First-principles data

crystal; symmetry; case; functional; remark; result
GeSc2Se2Te2; I-4m2, tetragonal; -3.6% biaxial strain in the (001) plane; r2SCAN; -; "hole effective mass (harmonic mean over directions) 0.147 mₑ; total energy per atom referenced to zero strain 36.36 meV/atom; average in-plane normal stress (+ tensile, − compressive) -6.715 GPa"
HfSi5N8; I-4, tetragonal; -; GFN1-xTB (tight binding); doubtful: the cell is unstable against strain in DFT; C44 80.93 GPa
HfZr2TiSi8; Amm2; -; PBEsol; -; average volume per atom 15.7 Å³ per atom
Sr2HfGeO6; Fm-3m, cubic; -; HSE06@PBE; -; computed VBM–CBM gap 6.43 eV